{"compound": "ThLiCsTe3", "space_group": "Cmcm, no. 63", "method": "r²SCAN+rVV10", "formation energy relative to the convex hull [meV/atom]": 0.0, "cohesion energy [eV atom⁻¹]": 4.15, "mass per unit volume [g/cm³]": 5.61, "formation energy E_f calculated with spin–orbit coupling (SOC) [eV atom⁻¹]": -1.437}